Simulation summary

## CH₂CHCHCH₂ on Si-terminated tetragonal MoSi₂(112)
RPBE//rev-vdW-DF2 results
remark: the same calculation in rev-vdW-DF2 missed its lab check
ΔE_ads (negative for stable adsorption): -1.43 eV
E_f (vs. CH₄(g), H₂(g)): 3.64 eV

## HF on F-precovered Mo(321) (7.2 F/nm²), supercell area of 1.11 nm²
rev-vdW-DF2 results
remark: this method missed its lab check on clean surfaces; an adsorbed state may be short-lived
ΔE_ads (negative for stable adsorption): -0.40 eV
change in E_ads with respect to the pristine surface (positive = less strongly bound): 0.15 eV

## AlMe3 adsorbed on bare InP(110), 0.68 intact molecules per nm²
rev-vdW-DF2//r²SCAN+rVV10 results
remark: the same calculation in r2SCAN+rVV10 missed its lab check; counts from the monomer, though the vapour can be largely dimers
binding energy to the surface (negative if bound): -1.19 eV

## CH₃NCH₂ adsorbate on Al₃Ta(110), Al-terminated
r²SCAN+rVV10//rev-vdW-DF2 results
remark: the same calculation in rev-vdW-DF2 missed its lab check
ΔE_ads (negative for stable adsorption): -1.65 eV
E_form (ref. CH₄(g), NH₃(g), H₂(g)): 1.84 eV

## EtSH adsorbed on β-Si3N4(0001) with 6.0 OH and 6.0 NH per nm², coverage 0.67 per nm², intact
CCSD(T)-corrected RPA+rSE//r²SCAN+rVV10 results
remark: not checked against measurements; the surface is metastable, as it has a lower form
binding energy to the surface (negative if bound): -0.46 eV

## Si₂Cl₆/α-quartz SiO₂(0001), geminal silanol density 9.7 nm⁻², 0.70 intact molecules per nm²
rev-vdW-DF2//r²SCAN+rVV10 results
remark: the same calculation in r2SCAN+rVV10 missed its lab check
binding energy to the surface (negative if bound): -0.43 eV

## tmeda adsorbed on Ni/Si-terminated NiSi(111), tmeda: tetramethylethylenediamine
r²SCAN+rVV10//rev-vdW-DF2 results
remark: the same calculation in rev-vdW-DF2 missed its lab check
ΔE_ads (negative for stable adsorption): -1.97 eV
E_form (ref. CH₄(g), NH₃(g), H₂(g)): 4.51 eV

## HfCp(NMe2)3 adsorbed on Si0.5Ge0.5(100)-(2×1), with one H on each dimer atom, 0.82 intact molecules per nm²
ωB97M-V//r²SCAN+rVV10 results
remark: not checked against measurements; one random arrangement of the alloy
binding energy to the surface (negative if bound): -0.81 eV